Calculated properties

DFT (r2SCAN) predicts that the (10-17) surface of NiCu6 [R-3m] (remark: on (10−17), next to Ni) has a r2SCAN E_act for H2_ads dissociation of 0.07 eV and a DFT-r2SCAN transition-state energy for bond cleavage in H2 of -0.49 eV.

DFT (r2SCAN) predicts that the (10-10) surface of wurtzite MgTe [P63mc] (remark: on (10−10), next to Mg and Te) has a r2SCAN E_act for H2_ads dissociation of 1.84 eV, an energy barrier for dissociating gaseous H2 on the surface (r²SCAN) of 1.749 eV, a H2 dissociated-state energy with the fragments next to each other (r2SCAN meta-GGA) of 1.53 eV and a DFT-r2SCAN transition-state energy for bond cleavage in H2 of 1.75 eV.

DFT (r2SCAN) gives Cu2MgSiTe3Se(0 1 0) surface [Cm] (remark: on (010), next to Cu) a r2SCAN E_act for H2_ads dissociation of 0.64 eV, an energy barrier for dissociating gaseous H2 on the surface (r²SCAN) of 0.534 eV and a DFT-r2SCAN transition-state energy for bond cleavage in H2 of 0.53 eV.

DFT (r2SCAN) predicts that Ca3IrO6(01-12) surface [R-3] (remark: on (01−12), next to Ca and O) has a r2SCAN E_act for H2_ads dissociation of 0.20 eV, a H2 dissociated-state energy with the fragments next to each other (r2SCAN meta-GGA) of -0.48 eV and a DFT-r2SCAN transition-state energy for bond cleavage in H2 of -0.02 eV.

DFT (r2SCAN) predicts that InTeS2(0001) surface [R-3m] (remark: on the Te side of (0001), next to Te) has a r2SCAN E_act for H2_ads dissociation of 1.10 eV, an energy barrier for dissociating gaseous H2 on the surface (r²SCAN) of 0.921 eV, a H2 dissociated-state energy with the fragments next to each other (r2SCAN meta-GGA) of 0.40 eV and a DFT-r2SCAN transition-state energy for bond cleavage in H2 of 0.92 eV.

DFT (r2SCAN) gives Hf5Zr5Ga6(1 0 0) surface [Amm2] (remark: on the ZrGa side of (100), next to Zr) a r2SCAN E_act for H2_ads dissociation of 0.09 eV and a DFT-r2SCAN transition-state energy for bond cleavage in H2 of -0.25 eV.

DFT (r2SCAN) predicts that Ta2NbC3(1 0 3) surface [Immm] (remark: on (103), next to C and Ta) has a r2SCAN E_act for H2_ads dissociation of 0.63 eV, an energy barrier for dissociating gaseous H2 on the surface (r²SCAN) of 0.54 eV, a H2 dissociated-state energy with the fragments next to each other (r2SCAN meta-GGA) of 0.31 eV and a DFT-r2SCAN transition-state energy for bond cleavage in H2 of 0.54 eV.

DFT (r2SCAN) gives GaTi4N3(10-10) surface [P63/mmc] (remark: on (10−10), next to Ti) a r2SCAN E_act for H2_ads dissociation of 0.19 eV and a DFT-r2SCAN transition-state energy for bond cleavage in H2 of -0.05 eV.

DFT (r2SCAN) gives SrCuSn2(1 1 0) surface [Cmcm] (remark: on (110), next to Sn and Sr) a r2SCAN E_act for H2_ads dissociation of 0.54 eV, an energy barrier for dissociating gaseous H2 on the surface (r²SCAN) of 0.447 eV, a H2 dissociated-state energy with the fragments next to each other (r2SCAN meta-GGA) of 0.34 eV and a DFT-r2SCAN transition-state energy for bond cleavage in H2 of 0.45 eV.

DFT (r2SCAN) gives RbSn3As3(0 0 1) surface [Pnma] (remark: on (001), next to Rb and Sn) a r2SCAN E_act for H2_ads dissociation of 1.55 eV, an energy barrier for dissociating gaseous H2 on the surface (r²SCAN) of 1.492 eV and a DFT-r2SCAN transition-state energy for bond cleavage in H2 of 1.49 eV.

DFT (r2SCAN) gives the (11-2) surface of Co3Ni7 [C2/m] (remark: on (11−2), next to Co) a r2SCAN E_act for H2_ads dissociation of 0.09 eV and a DFT-r2SCAN transition-state energy for bond cleavage in H2 of -0.21 eV.

DFT (r2SCAN) predicts that h-yttrium indate(11-20) surface (remark: on (11−20), nearest to In and O) has a r2SCAN E_act for H2_ads dissociation of 0.63 eV, an energy barrier for dissociating gaseous H2 on the surface (r²SCAN) of 0.493 eV and a DFT-r2SCAN transition-state energy for bond cleavage in H2 of 0.49 eV.

DFT (r2SCAN) predicts that the (10-11) surface of La2Rh2Zn15 [R-3m] (remark: on (10−11), next to La and Zn) has a r2SCAN E_act for H2_ads dissociation of 0.50 eV, an energy barrier for dissociating gaseous H2 on the surface (r²SCAN) of 0.39 eV, a H2 dissociated-state energy with the fragments next to each other (r2SCAN meta-GGA) of -0.47 eV and a DFT-r2SCAN transition-state energy for bond cleavage in H2 of 0.39 eV.

DFT (r2SCAN) predicts that Sc2CoSn6(0 1 0) surface [Cmmm] (remark: on the Sc side of (010), next to Sc) has a r2SCAN E_act for H2_ads dissociation of 0.93 eV, an energy barrier for dissociating gaseous H2 on the surface (r²SCAN) of 0.702 eV, a H2 dissociated-state energy with the fragments next to each other (r2SCAN meta-GGA) of 0.40 eV and a DFT-r2SCAN transition-state energy for bond cleavage in H2 of 0.70 eV.

DFT (r2SCAN) gives Hf3NiGe3(2 0 -1) surface [C2/m] (remark: on (20−1), next to Ni) a r2SCAN E_act for H2_ads dissociation of 0.12 eV and a DFT-r2SCAN transition-state energy for bond cleavage in H2 of -0.42 eV.

DFT (r2SCAN) gives barium yttrium tantalate(1 1 0) surface [I4/m] (remark: on (110), next to Ba and O) a r2SCAN E_act for H2_ads dissociation of 0.34 eV, an energy barrier for dissociating gaseous H2 on the surface (r²SCAN) of 0.202 eV, a H2 dissociated-state energy with the fragments next to each other (r2SCAN meta-GGA) of 0.11 eV and a DFT-r2SCAN transition-state energy for bond cleavage in H2 of 0.20 eV.

DFT (r2SCAN) predicts that Zr5Sb3N(10-10) surface [P63/mcm] (remark: on (10−10), next to Zr) has a r2SCAN E_act for H2_ads dissociation of 0.11 eV, a DFT-r2SCAN transition-state energy for bond cleavage in H2 of -0.13 eV and a H2 dissociated-state energy with the fragments next to each other (r2SCAN meta-GGA) of -1.94 eV.

DFT (r2SCAN) predicts that ZrCoGa(11-21) surface [P-62m] (remark: on the ZrCo side of (11−21), next to Co and Zr) has a r2SCAN E_act for H2_ads dissociation of 0.05 eV and a DFT-r2SCAN transition-state energy for bond cleavage in H2 of -0.25 eV.

DFT (r2SCAN) gives CrTiN2(10-14) surface [R-3m] (remark: on (10−14), next to Cr) a r2SCAN E_act for H2_ads dissociation of 1.26 eV, an energy barrier for dissociating gaseous H2 on the surface (r²SCAN) of 1.125 eV, a H2 dissociated-state energy with the fragments next to each other (r2SCAN meta-GGA) of 0.16 eV and a DFT-r2SCAN transition-state energy for bond cleavage in H2 of 1.12 eV.

DFT (r2SCAN) predicts that the (10-13) surface of Zr2NbB6 [P6/mmm] (remark: on (10−13), next to B and Nb) has a r2SCAN E_act for H2_ads dissociation of 0.39 eV, an energy barrier for dissociating gaseous H2 on the surface (r²SCAN) of 0.02 eV and a DFT-r2SCAN transition-state energy for bond cleavage in H2 of 0.02 eV.

DFT (r2SCAN) gives NaPt2Zn4(1 0 0) surface [P42/mnm] (remark: on (100), next to Pt) a r2SCAN E_act for H2_ads dissociation of 0.30 eV, an energy barrier for dissociating gaseous H2 on the surface (r²SCAN) of 0.238 eV, a H2 dissociated-state energy with the fragments next to each other (r2SCAN meta-GGA) of -0.16 eV and a DFT-r2SCAN transition-state energy for bond cleavage in H2 of 0.24 eV.

DFT (r2SCAN) predicts that the (110) surface of MnFeAl4 [P4/mmm] (remark: on (110), next to Mn) has a r2SCAN E_act for H2_ads dissociation of 0.01 eV and a H2 dissociated-state energy with the fragments next to each other (r2SCAN meta-GGA) of -0.43 eV.

DFT (r2SCAN) gives dysprosium diselenide(0 0 1) surface [P4/nmm] (remark: on (001), next to Dy and Se) a r2SCAN E_act for H2_ads dissociation of 2.03 eV, an energy barrier for dissociating gaseous H2 on the surface (r²SCAN) of 1.93 eV, a H2 dissociated-state energy with the fragments next to each other (r2SCAN meta-GGA) of 1.85 eV and a DFT-r2SCAN transition-state energy for bond cleavage in H2 of 1.93 eV.

DFT (r2SCAN) gives Dy5Se4(10-110) surface [R-3m] (remark: on (1 0 −1 10), next to Dy) a r2SCAN E_act for H2_ads dissociation of 0.02 eV, a H2 dissociated-state energy with the fragments next to each other (r2SCAN meta-GGA) of -1.77 eV and a DFT-r2SCAN transition-state energy for bond cleavage in H2 of -0.14 eV.

DFT (r2SCAN) predicts that Ag2CdGeTeS3(0 1 0) surface [Cm] (remark: on (010), next to Cd and S) has a r2SCAN E_act for H2_ads dissociation of 0.82 eV, an energy barrier for dissociating gaseous H2 on the surface (r²SCAN) of 0.747 eV and a DFT-r2SCAN transition-state energy for bond cleavage in H2 of 0.75 eV.

DFT (r2SCAN) predicts that SrLa7Cu4Sn4O24(1 0 -1) surface [Pm] (remark: on the first side of (10−1), next to Cu and O) has a r2SCAN E_act for H2_ads dissociation of 0.46 eV, an energy barrier for dissociating gaseous H2 on the surface (r²SCAN) of 0.338 eV and a DFT-r2SCAN transition-state energy for bond cleavage in H2 of 0.34 eV.

DFT (r2SCAN) gives La3GaO6(1 1 0) surface [Cmc21] (remark: on (110), next to La and O) a r2SCAN E_act for H2_ads dissociation of 0.36 eV, an energy barrier for dissociating gaseous H2 on the surface (r²SCAN) of 0.24 eV, a H2 dissociated-state energy with the fragments next to each other (r2SCAN meta-GGA) of -0.15 eV and a DFT-r2SCAN transition-state energy for bond cleavage in H2 of 0.24 eV.

DFT (r2SCAN) predicts that Ti2ZnN(0 0 1) surface [Cmcm] (remark: on (001), next to Ti) has a r2SCAN E_act for H2_ads dissociation of 0.13 eV, a DFT-r2SCAN transition-state energy for bond cleavage in H2 of -0.12 eV and a H2 dissociated-state energy with the fragments next to each other (r2SCAN meta-GGA) of -0.89 eV.

DFT (r2SCAN) gives the (100) surface of Zr4Ru2In5 [P2/m] (remark: on (100), next to Zr) a r2SCAN E_act for H2_ads dissociation of 0.25 eV and a DFT-r2SCAN transition-state energy for bond cleavage in H2 of -0.03 eV.

DFT (r2SCAN) predicts that the (112) surface of NdAuGa3 [I4mm] (remark: on the Au side of (112), next to Au, Ga and Nd) has a r2SCAN E_act for H2_ads dissociation of 0.79 eV, an energy barrier for dissociating gaseous H2 on the surface (r²SCAN) of 0.59 eV, a H2 dissociated-state energy with the fragments next to each other (r2SCAN meta-GGA) of 0.08 eV and a DFT-r2SCAN transition-state energy for bond cleavage in H2 of 0.59 eV.

DFT (r2SCAN) predicts that ScTi3N4(2 0 1) surface [Cmmm] (remark: on (201), next to N and Ti) has a r2SCAN E_act for H2_ads dissociation of 0.74 eV, an energy barrier for dissociating gaseous H2 on the surface (r²SCAN) of 0.611 eV, a H2 dissociated-state energy with the fragments next to each other (r2SCAN meta-GGA) of 0.43 eV and a DFT-r2SCAN transition-state energy for bond cleavage in H2 of 0.61 eV.

DFT (r2SCAN) predicts that CdAu2GeTe2Se2(1 0 1) surface [C2] (remark: on (101), next to Au) has a r2SCAN E_act for H2_ads dissociation of 0.71 eV, an energy barrier for dissociating gaseous H2 on the surface (r²SCAN) of 0.627 eV, a H2 dissociated-state energy with the fragments next to each other (r2SCAN meta-GGA) of 0.40 eV and a DFT-r2SCAN transition-state energy for bond cleavage in H2 of 0.63 eV.